Compound & Space group & Case & Functional & Theoretical smallest direct gap [eV] \\
\hline
ordered Sn$_{0.25}$Ge$_{0.75}$S$_{2}$ & P$\bar{4}$ & - & evGW0@r²SCAN & 3.906 \\
tetragonal GeS4Tl2Zn & I-42m & - & GW (G0W0 from HSE06) & 1.789 \\
SeF$_{6}$ & Im$\bar{3}$m & at 8 GPa & HSE06+D3 & 7.050 \\
Ge$_{8}$S$_{3}$Se$_{4}$Te & R3m & - & hybrid DFT (HSE06) & 0.942 \\